First-principles data

dissociation of adsorbed CH2CHN(CH2)CH2 into adsorbed CH2CHNCH2 and CH2 on the Al-terminated Ni2Al3(10-11) surface | r2SCAN+rVV10//rev-vdW-DF2 (remark: the same calculation in rev-vdW-DF2 missed its lab check) | activation energy (Ea) relative to the adsorbed reactant state: 1.75 eV